DFT results

We ran DFT (r2SCAN) on a neutral Ti vacancy in a sheet of ZrTi₃Te₈ (zirconium titanium telluride) (36-atom cell) and found that its height between the outermost atoms is 3.513 Å, its mean outward shift of the defect site's first shell of neighbours is 0.081 Å and its largest shift of a host atom is 0.154 Å.
When BaLa2RuO6 (R-3) is calculated with HISS, the calculated gap between filled and empty levels is 3.235 eV and the largest spin moment on one atom is 1.477 μB.
When As substituting for Si in TiRuSi (Pnma) (1 in 8) is calculated with hybrid DFT (HSE06), the substitution energy is 0.3 eV.
We ran DFT-PBEsol on Ba₂UMnS₆ (barium uranium manganese sulfide) (Fm-3m) and found that its shear modulus (Hill average) is 29.58 GPa, its Young's modulus (Hill average) is 77.23 GPa, its elastic constant C11 is 115.6 GPa, its elastic constant C12 is 41.38 GPa, its elastic constant C44 is 25.41 GPa and its highest zone-centre vibration of the computed cell is 382.8 cm⁻¹.